{"compound": "Zr2AuIn3", "space_group": "R-3m, no. 166", "method": "r2SCAN", "reflectance at 589 nm [%]": 46.46, "extinction coefficient at 589 nm": 2.466, "refractive index at 193 nm": 1.153, "extinction coefficient at 193 nm": 2.333}
{"compound": "WNi3", "space_group": "P63/mmc, no. 194", "method": "LDA", "reflectance at 589 nm [%]": 65.80, "refractive index at 589 nm": 5.163, "extinction coefficient at 589 nm": 4.734, "refractive index at 193 nm": 1.087, "extinction coefficient at 193 nm": 2.244}
{"compound": "YLuCu2Te4", "space_group": "P2/m, no. 10", "method": "PBEsol", "reflectance at 589 nm [%]": 43.26, "refractive index at 589 nm": 3.807, "extinction coefficient at 589 nm": 1.931, "refractive index at 193 nm": 1.768, "extinction coefficient at 193 nm": 2.123}
{"compound": "In2Al2NAs3", "space_group": "P3m1, no. 156", "method": "v2-sregTM", "reflectance at 589 nm [%]": 30.47, "refractive index at 589 nm": 3.412, "extinction coefficient at 589 nm": 0.403, "refractive index at 193 nm": 1.402, "extinction coefficient at 193 nm": 2.419}
{"compound": "Nb2MoGe2Si4", "space_group": "C2", "system": "at 6 GPa", "method": "PBEsol", "reflectance at 589 nm [%]": 51.97, "refractive index at 589 nm": 4.979, "extinction coefficient at 589 nm": 2.391, "refractive index at 193 nm": 1.994, "extinction coefficient at 193 nm": 3.556}
{"compound": "Nb4SO7", "space_group": "R3", "method": "PBEsol", "reflectance at 589 nm [%]": 18.85, "refractive index at 589 nm": 1.880, "extinction coefficient at 589 nm": 0.986, "refractive index at 193 nm": 2.504, "extinction coefficient at 193 nm": 1.600}
{"compound": "RbIBr6", "space_group": "R-3m, no. 166", "system": "using the RbICl6 cell parameters", "method": "PBEsol", "remark": "doubtful: this method may have relaxed the cell to another structure than the given one", "reflectance at 589 nm [%]": 87.34, "refractive index at 589 nm": 0.441, "extinction coefficient at 589 nm": 3.445, "refractive index at 193 nm": 1.885, "extinction coefficient at 193 nm": 0.195}
{"compound": "FeAg3F7", "space_group": "Cmmm, no. 65", "method": "PBEsol", "reflectance at 589 nm [%]": 1.726, "refractive index at 589 nm": 1.223, "extinction coefficient at 589 nm": 0.191, "refractive index at 193 nm": 1.602, "extinction coefficient at 193 nm": 0.455}
{"compound": "CSe", "space_group": "Pnma, no. 62", "system": "under 0.5 GPa pressure", "method": "evGW0@PBEsol", "remark": "doubtful: the result may owe much to the strain of another method's geometry", "reflectance at 589 nm [%]": 11.14, "refractive index at 589 nm": 2.002, "refractive index at 193 nm": 2.511, "extinction coefficient at 193 nm": 1.189}
{"compound": "Sc3Sn", "space_group": "Pm-3m, no. 221", "method": "r2SCAN", "remark": "doubtful: two programs disagree under PBEsol", "reflectance at 589 nm [%]": 48.30, "extinction coefficient at 589 nm": 2.683, "refractive index at 193 nm": 1.145}
{"compound": "TiNbAl6", "space_group": "Cmme, no. 67", "method": "LAK", "reflectance at 589 nm [%]": 51.57, "refractive index at 589 nm": 4.552, "extinction coefficient at 589 nm": 2.603, "refractive index at 193 nm": 1.337, "extinction coefficient at 193 nm": 3.285}
{"compound": "AlTa4W5", "space_group": "P4/mmm, no. 123", "method": "PBEsol", "reflectance at 589 nm [%]": 58.99, "refractive index at 589 nm": 2.945, "extinction coefficient at 589 nm": 3.628, "refractive index at 193 nm": 1.529, "extinction coefficient at 193 nm": 3.177}
{"compound": "Zr2WSi2", "space_group": "P4/mbm", "system": "+2.4% biaxial strain in the (001) plane", "method": "PBEsol", "reflectance at 589 nm [%]": 48.30, "extinction coefficient at 589 nm": 2.594, "refractive index at 193 nm": 2.127, "extinction coefficient at 193 nm": 2.578}
{"compound": "iridium diboride", "space_group": "Pmmn, no. 59", "system": "under 15 GPa pressure", "method": "PBEsol", "reflectance at 589 nm [%]": 55.41, "refractive index at 589 nm": 2.232, "extinction coefficient at 589 nm": 3.095, "refractive index at 193 nm": 2.376, "extinction coefficient at 193 nm": 1.753}
{"compound": "Mn2FePtPd2", "space_group": "P4mm, no. 99", "method": "PBEsol", "remark": "not the ground state", "reflectance at 589 nm [%]": 54.90, "extinction coefficient at 589 nm": 3.237, "refractive index at 193 nm": 1.054, "extinction coefficient at 193 nm": 1.774}
{"compound": "ScSn2TaO6", "space_group": "Fm-3m", "method": "SCAN", "reflectance at 589 nm [%]": 24.40, "refractive index at 589 nm": 2.952, "extinction coefficient at 589 nm": 0.012, "refractive index at 193 nm": 1.993, "extinction coefficient at 193 nm": 2.239}
{"compound": "lead iron tantalate", "space_group": "P4/mmm, no. 123", "system": "-2.4% (110) biaxial strain", "method": "r2SCAN", "remark": "not the ground state", "reflectance at 589 nm [%]": 22.31, "refractive index at 589 nm": 2.789, "extinction coefficient at 589 nm": 0.042, "refractive index at 193 nm": 2.159, "extinction coefficient at 193 nm": 1.955}
{"compound": "MgWCo4Ga2", "space_group": "P4/mmm", "method": "r2SCAN", "reflectance at 589 nm [%]": 50.44, "refractive index at 193 nm": 1.974, "extinction coefficient at 193 nm": 2.060}
{"compound": "Cu2SiP2", "space_group": "I-42d, no. 122", "method": "PBEsol", "reflectance at 589 nm [%]": 48.41, "refractive index at 589 nm": 5.285, "extinction coefficient at 589 nm": 1.217, "refractive index at 193 nm": 1.657, "extinction coefficient at 193 nm": 2.615}
{"compound": "ordered Hf0.25Zr0.75O2", "space_group": "I-42m, no. 121", "system": "(100) in-plane biaxial strain of +1.5%, no out-of-plane cell relaxation", "method": "HSE06", "reflectance at 589 nm [%]": 13.59, "refractive index at 589 nm": 2.167, "extinction coefficient at 589 nm": 0.000, "refractive index at 193 nm": 2.956}
{"compound": "Mn5Ni", "space_group": "P63/mmc", "method": "r2SCAN", "remark": "doubtful", "reflectance at 589 nm [%]": 63.63, "refractive index at 589 nm": 3.667, "extinction coefficient at 589 nm": 4.307, "refractive index at 193 nm": 1.047, "extinction coefficient at 193 nm": 2.555}
{"compound": "PdIn", "space_group": "Pm-3m, no. 221", "system": "+3.6% (110) biaxial strain", "method": "PBEsol", "reflectance at 589 nm [%]": 53.96, "refractive index at 589 nm": 1.829, "extinction coefficient at 589 nm": 2.809, "refractive index at 193 nm": 1.298, "extinction coefficient at 193 nm": 2.168}
{"compound": "Sr2Ir2GeSi", "space_group": "P4mm", "method": "vdW-DF2", "reflectance at 589 nm [%]": 41.56, "refractive index at 589 nm": 2.523, "extinction coefficient at 589 nm": 2.204, "refractive index at 193 nm": 1.337, "extinction coefficient at 193 nm": 1.663}
{"compound": "SrPO3", "space_group": "I4/mmm", "method": "HSE06+BSE", "reflectance at 589 nm [%]": 19.07, "refractive index at 589 nm": 2.551}